Computed values

- amorphous InGaZnO₄, Zn atom (bonded to 4 O; 3.60 Å from the defect) at an O vacancy (charge 0; the missing O was bonded to 1 Ga and 2 Zn; nearest metals Zn at 1.8 Å, Zn at 2.4 Å, Ga at 3.5 Å, Zn at 3.6 Å and Zn at 3.6 Å): LAK on r2SCAN geometries (remark: such values missed their lab check; a learned potential made the glass; it may ionize in a larger cell; includes a lasting rearrangement of the glass; the sign means little, as η is near 1) C_Q(⁶⁷Zn) 43.1 MHz